Calculated properties

1T-HfS₂, point defect Wᵢ, with the pure elements as reservoirs | HSE06 hybrid DFT (remark: a lower state may be missing; a hybrid suits this metal reservoir poorly; not checked against measurements) | E_form at the VBM (q = 0) 2.45 eV
rhombohedral Sb₂Te₃, point defect Arᵢ, in the growth that favours it most, with chemical potentials relative to the elements of 0 eV for Ar | r2SCAN+rVV10 with HSE06 band edges (remark: an unsure finite-size correction; a lower state may be missing; not converged with the cell's size; the defect may not keep this charge in a larger cell; not checked against measurements) | E_form at the VBM (q = +1) 3.05 eV